Simulation summary

Crystal, Space group, System, Method, Remark, Result
KNaLaNbO5, P4/nmm, "F(O), crystallographic position 8j, x/a = 0.02, y/b = 0.02, z/c = 0.68", DD-RSH-CAM, further charges may be stable, transition level above valence band (+1/0) 5.57 eV; transition level below conduction band (+1/0) 1.19 eV; transition level above valence band (0/-1) 6.51 eV; transition level below conduction band (0/-1) 0.25 eV
Ba2ZnBi2, Ibam, La(Ba), r2SCAN+rVV10 with HSE06 band edges, -, transition level above valence band (+1/0) 0.53 eV; transition level below conduction band (+1/0) 0.02 eV
SrCu2GeS4(01-12) surface, P3_221, "S-terminated, with CuS beneath, from the bulk band edges", HSE, -, electron affinity 3.39 eV
potassium thioarsenate (K3AsS4), Pnma, "(010)-oriented surface, K-terminated, with S beneath", r2SCAN+rVV10, -, outer atoms move out from slab middle (K) -0.18 Å
gillespite-type CaCrSi4O10, -, -, r2SCAN+U, -, formation energy -3.04 eV/atom
rubidium lanthanum tungstate (RbLaW2O8), C2/m, "Ba(Rb), at the defect's most favorable μ limit", r2SCAN with HSE06 band edges, further charges may be stable, formation energy with Fermi level in mid gap -0.89 eV
Hg2P3Cl, C2/c, "S(Cl), at the defect's most favorable μ limit", r2SCAN with HSE06 band edges, -, formation energy with Fermi level at valence band top (charge +1) 0.20 eV; formation energy with Fermi level at valence band top (charge -1) 1.57 eV
Ba(NO3)Cl, Pnma, self-trapped hole, r²SCAN, -, trapping energy 1.19 eV; level above valence band 2.82 eV; distortion energy 1.63 eV; hopping barrier 0.22 eV
TbPtSb, F-43m, -, r2SCAN with HSE06 band edges, -, p type limit above valence band -1.45 eV; n type limit below conduction band -0.58 eV
KBi2CuS4(110) surface, Cmc2_1, "S-terminated, with K beneath, from the bulk band edges", HSE, -, electron affinity 3.66 eV
Li2SrGeS4, I-42m, -, r2SCAN with HSE06 band edges, -, n type limit below conduction band 0.68 eV
SrCa3Ge2, Pmc21, interstitial Ca, DD-RSH-CAM, further charges may be stable, transition level above valence band (+2/+1) 0.73 eV; transition level below conduction band (+2/+1) 0.03 eV; transition level above valence band (+1/0) 0.76 eV; transition level below conduction band (+1/0) 0.00 eV
Ca2HfSnN4(10-1) surface, P2/m, "CaHfN2-terminated, with N beneath, from the bulk band edges", HSE, -, electron affinity 1.81 eV
Sr2CaWO6, P21/c, Sr on Ca's site, r2SCAN with HSE06 band edges, further charges may be stable, zero phonon line (electron capture at charge +1) 3.60 eV; relaxation energy (electron capture at charge +1) 1.47 eV; mean phonon energy (electron capture at charge +1) 53 meV; lower bound on the Huang Rhys factor (electron capture at charge +1) 27.8; classical barrier to nonradiative capture (electron capture at charge +1) 0.76 eV; emission peak if radiative (electron capture at charge +1) 2.12 eV
Zr2ON2, P1, "C(O), Wyck. 1a, frac. coords. 0.29 0.3 0.82", HSE, further charges may be stable, transition level above valence band (+4/+3) 0.97 eV; transition level below conduction band (+4/+3) 1.68 eV; transition level above valence band (+3/+2) 1.31 eV; transition level below conduction band (+3/+2) 1.34 eV; transition level above valence band (+2/-2) 1.50 eV; transition level below conduction band (+2/-2) 1.15 eV
ordered Sr0.8Ca0.2O, I4/m, V(Ca), r2SCAN with HSE06 band edges, -, unpaired electrons (charge -1) 1; unpaired electrons (charge -2) 0.00
In1.25Sc0.75O3, Ia-3, randomly substituted solid solution, HSE, -, calculated band gap 3.85 eV
beta-dimolybdenum nitride, -, dilute Ti(Mo), r²SCAN, -, heat of solution at saturation 0.62 eV; change of volume -0.3 Å³ per solute atom
Sr2PdSb2(010) surface, C2/m, "Sr2PdSb2-terminated, with Sr2PdSb2 beneath", r2SCAN+rVV10, -, work function 3.40 eV
Bi12SnO20(100) surface, I23, "terminated by 2 O, with 2 O and 4 Bi beneath", r²SCAN, -, surface energy 0.61 J/m2
rutile tin dioxide, -, nearest-neighbor V(O)–In(Sn) pair, r²SCAN, -, "lowest energy found relative to the nearest pair (charge +1, 3.61 Å apart) 0.62 eV; lowest energy found relative to the nearest pair (charge +1, 3.81 Å apart) 0.47 eV; lowest energy found relative to the nearest pair (charge +1, 4.26 Å apart) 0.59 eV; lowest energy found relative to the nearest pair (charge +1, 4.67 Å apart) 0.35 eV; lowest energy found relative to the nearest pair (charge +1, 4.83 Å apart) 0.57 eV"
Tl2HfSe3, P2_1/m, Al(Hf), r2SCAN+rVV10 with HSE06 band edges, -, transition level above valence band (0/-1) 0.01 eV
Ba4PtO6(10-11) surface, R-3c, "Ba-terminated, with O beneath, from the bulk band edges", HSE, -, ionization potential 4.12 eV
LuInSi2O7, C2/m, randomly substituted solid solution, r²SCAN, -, mean nearest neighbour distances (Lu–O) 2.22 Å; mean nearest neighbour distances (In–O) 2.18 Å